First-principles data

Within PBEsol, TiNbZr₄Zn₆ in I4/mmm is found to have a cell volume per atom of 17 Å³ per atom.
ordered Hg₀.₂₅Zn₀.₇₅Se in Amm2 was studied in PBEsol, where its frequency of the lowest Γ-point optical mode (negative values denote imaginary frequencies) equals 22.99 cm-1, its directionally averaged lattice thermal conductivity κ_L at 300 K equals 2.967 W/(m K) and its directionally averaged lattice thermal conductivity at 300 K without isotope scattering equals 3.027 W/(m K).
PbCdSn₂Se₄ in P2/m was studied in PBEsol, where its G_H equals 24.92 GPa, its modulus of elasticity (Hill average) equals 65.34 GPa, its Hill-averaged Poisson ratio equals 0.311, its polycrystalline longitudinal sound velocity equals 3.602 km/s, its polycrystalline transverse sound velocity equals 1.887 km/s and its Debye temperature from elastic constants equals 212.4 K.
Within rVV10, LuClI₂ in P2₁/m (remark: doubtful) is found to have a directionally averaged hole effective mass (harmonic mean) of 0.561 m0.